DFT results

- addition reaction MoOCl3 + CH3OH → Mo(CH3O)(OH)Cl3 in the gas phase: transition-state theory with Eckart tunneling on PBE0-D3(BJ)//ωB97X-D3(BJ) (remark: not checked against measurements; may be far slower at low pressure) base-10 logarithm of the limiting high-pressure rate constant k∞ in cm³ molecule⁻¹ s⁻¹ at 100 °C -22.4, base-10 logarithm of the limiting high-pressure rate constant k∞ in cm³ molecule⁻¹ s⁻¹ at 200 °C -21.0, base-10 logarithm of the limiting high-pressure rate constant k∞ in cm³ molecule⁻¹ s⁻¹ at 300 °C -20.0, base-10 logarithm of the limiting high-pressure rate constant k∞ in cm³ molecule⁻¹ s⁻¹ at 400 °C -19.2